First-principles data

We ran PBEsol ΔSCF on r2SCAN+rVV10 geometries on a surface Rh atom (bonded to 9 Rh, and to 2 C of the adsorbate; 0.2 Å above the adsorbate-free surface's top heavy atom; one of 3 alike) beside intact adsorbed benzene on clean Rh(111) (adsorbed at a surface density of 1.01 × 10¹⁴ per cm²) (remark: its lab check passed, but had no case like this) and found that its binding energy of the Rh 3d5/2 photoemission line (zero at the Fermi level, calibrated using one measured line) is 307.12 eV and its Rh 3d5/2 core-level shift with respect to the substrate line is -0.10 eV.